Crystal; Case; Theory; Remark; C 1s binding energy (referenced to the vacuum level of the adsorbate-free surface, calibrated to one measured line) [eV]
amorphous SiO2 with a surface OH density of 4.1 nm⁻²; "C atom (in C6H14NSi; bonded to 2 H, N and C; one of 2 alike) of the adsorbed product of the step O-H* + SiMe3(NC4H8) → O-SiMe2(NC4H8)* + CH4, at a coverage of 0.69/nm²"; HSE06 ΔSCF on r2SCAN+rVV10 geometries; "its lab check passed, but had no case like this; one small patch, and a learned potential made the glass; the surface is metastable, as it has a lower form; the product may have lower forms"; 291.06